formula; space group; case; method; theoretical band gap [eV]; measured
ordered ScGa0.5Al0.5O3; R3, No. 146; -; WC; 4.46; -
ordered Cd0.4Zn0.6S0.6Se0.4; R3m, No. 160; (11-20) surface plane, 3.9-Å-thick slab; LAK; 2.88; -
InGa5Te6; Cm, No. 8; isolated sheet, thickness 1 layer; HSE06@PBE; 2.04; -
Nb2Mo3; I4/mmm, No. 139; (110) surface plane, 6.7-Å-thick slab; PBEsol; 0.00; -
Na2CdSnTe4; I-42m, No. 121; (100) surface plane, 4.1-Å-thick slab; HSE06@PBE; 2.06; -
indium(I) iodide; Cmcm, No. 63; -; HSE06@PBE; 1.71; -
ordered In0.5Ga0.5S0.5Te0.5; -; isolated sheet; HSE06; 2.45; -
SnSi2S3O3; P1, No. 1; -; HSE06@PBE; 3.10; -
Y4BiSbS3; P-6m2, No. 187; -; r2SCAN; 0.00; -
TaN; P63/mmc; (10-10) surface, 5.1 Å film; PBE; 0.00; bulk TaN (ε, hexagonal, P-62m): band gap 0 eV (a metal, no gap)
GeSiO4; P21; (001) surface, 7.0 Å film; PBEsol; 2.77; -
ordered In0.5Al0.5P0.5As0.5; P3m1, No. 156; (11-20) surface plane, 4.1-Å-thick slab; HSE06; 2.75; -